## gaseous BCl2(hfac)⁻, doublet, anion of: dichloro(hexafluoroacetylacetonato)borane
ωB97X-D3(BJ) results
shortest B-Cl distance (center to ligand): 1.846 Å
longest B-Cl distance (center to ligand): 1.887 Å
B-O distance (center to ligand): 1.469 Å
Cl-B-Cl angle: 111 degrees
smallest Cl-B-O angle: 108 degrees
largest Cl-B-O angle: 109 degrees